{"formula": "chalcopyrite magnesium germanium diphosphide", "case": "Bi_P, 12.5% Bi doping", "xc": "B3PW91", "calculated widest gap near the Fermi level [eV]": 2.142, "calculated gap between filled and empty levels [eV]": 2.142, "observed": "undoped MgGeP2 (sphalerite, F-43m): band gap = 2.0 eV"}
{"formula": "CrPt5", "sg": "Cm", "xc": "PBEsol", "calculated band gap [eV]": 0.0}